First-principles data

Within DFT-LDA, a (110)-oriented film of PbSe (about 13 Å thick) is found to have a theoretical E<sub>g</sub> of 0.77 eV.
SnGe3AsS2Cl (Pm) was studied in HSE06@PBE, where its theoretical E<sub>g</sub> equals 0.84 eV.
Hg<sub>Ga</sub> in a sheet of GaSe (under -1% of biaxial strain in its plane, 12.5% Hg) was studied in HSEsol (remark: doubtful: differences from other cells or methods may come from unequal k-meshes, smearings or other settings), where its workfunction equals 6.43 eV.
Within DFT (PBEsol), TiMo<sub>2</sub> (010) (P2<sub>1</sub>/m) (6.6 Å film) is found to have an E<sub>surf</sub> of 2.78 J m-2.
A freestanding sheet of SrPbPI (R3m) (2 layers) was studied in rev-vdW-DF2, where its theoretical E<sub>g</sub> equals 0.00 eV.
PbVSe3 (P63/mmc) was studied in PW91 (remark: doubtful: it includes the strain energy of another functional's geometry), where its formation energy per atom equals -0.43 eV per atom.
V<sub>Cd</sub><sup>×</sup> in hawleyite (CdS) (32-atom cell) was studied in DFT (PBEsol) (remark: doubtful: the moment doesn't fit the electron count, so bands are partly filled on this k-mesh), where its net spin magnetization integrated over the cell equals 0.642 μ_B and its maximum spin magnetic moment on a single atom equals 0.061 μ_B.
Within DFT (PBE), HfZrTiN<sub>3</sub> (I4mm) is found to have an average DOS within approximately ±0.4 eV of the Fermi level of 0.375 states/eV per atom.
Within DFT (PBE), CdZnS<sub>2</sub> (11-20) (P3m1) (7.9 Å film) is found to have an E<sub>surf</sub> of 0.28 J m-2.
Within DFT (PBE), V<sub>N</sub><sup>×</sup> in Ga<sub>4</sub>P<sub>3</sub>N (P-43m) (32-atom cell) is found to have an average DOS within approximately ±0.4 eV of the Fermi level of 0.122 states/eV per atom.
Within r2SCAN+SOC, a neutral Hf-on-Zr antisite in Hf3Zr2N5 (R-3m) (30-atom cell, from the pure elements) (remark: doubtful: it includes the strain energy of another functional's geometry) is found to have a ΔE<sub>f</sub> of 0.10 eV.
Within PBE+D3(BJ), GeSi<sub>2</sub>N<sub>4</sub> (010) (P2<sub>1</sub>/m) (5.9 Å film) (remark: doubtful: it includes the strain energy of another functional's geometry) is found to have an E<sub>surf</sub> of 2.64 J m-2.
V<sub>N</sub><sup>×</sup> (site 5 of 5) in HfZr<sub>6</sub>C<sub>2</sub>N<sub>5</sub> (P1) (28-atom cell, from the pure elements) was studied in DFT (PBE), where its ΔE<sub>f</sub> equals 3.03 eV.
ZrCr<sub>2</sub>N<sub>3</sub> (Fmmm) was studied in HSEsol, where its maximum spin magnetic moment on a single atom equals 2.409 μ_B.
As<sub>Sn</sub> in SnGe<sub>5</sub> (C2/m) (25% As) was studied in DFT-LDA, where its average DOS within approximately ±0.4 eV of the Fermi level equals 0.126 states/eV per atom.
Ga3AlB2P6 (Cm) was studied in DFT (PBE), where its ρ equals 3.510 g/cm^3, its average nearest-neighbor distance equals 2.143 Å, its lattice constant a equals 6.342 Å, its lattice parameter b equals 11.00 Å, its c lattice constant equals 6.374 Å and its lattice parameter β (conventional cell) equals 109.3 °.